formula & symmetry & system & method & remark & result \\
\hline
GaAlP2 & Pmn21 & - & r²SCAN+D4 & - & mean atomic volume 20.2 A^3/atom \\
CdZn3SeTe3 & P4/mmm & - & PET-OMat-S (machine-learned potential) & - & heat of formation -0.22 eV per atom \\
simple cubic Se & Pm-3m, No. 221 & external pressure of 4 GPa & PBEsol & doubtful & H − H(P3221) 52.20 meV atom⁻¹ \\
WReS4 & - & free-standing 2D crystal, uniaxial strain of +1% parallel to the shortest primitive vector & r²SCAN & - & electron work function 4.16 eV \\
Al3P2As & Imm2, No. 44 & - & PBE+D3 & - & directionally averaged hole effective mass (harmonic mean) 0.313 m_e \\
alpha-PbO2-type MgH2 & - & initial structure: Pbcn & PBEsol & without LO-TO splitting & ω_max(Γ) 1454 cm^-1 \\
Pt3Al & P4/mbm & - & PET-OMat-S (machine-learned potential) & - & mean atomic volume 15.1 A^3/atom \\
Li2TaNbO6 & R3, No. 146 & R3 atomic arrangement with 50% mixed pairs & LDA & - & configurational energy relative to the ordered R3 structure containing 70% unlike pairs 133.0 meV atom⁻¹ \\